DFT results

compound  symmetry  method  minimum optical mode frequency at Γ from a machine-learning force field (MLFF, imaginary modes negative) [cm⁻¹]  ω_max(Γ) (MLIP, no LO-TO splitting) [cm⁻¹]  minimum phonon frequency over cell-doubling q-points with a machine-learned interatomic potential (negative values denote imaginary frequencies) [cm⁻¹]  largest imaginary phonon frequency from a machine-learning potential (given as negative, 0 if none) [cm⁻¹]  highest phonon wavenumber calculated with a machine-learning force field [cm⁻¹]
La2MgO4  Cmce, No. 64  a learned potential, harmonic, on a structure that the potential relaxed and DFT didn't  77  703  -58  -58  728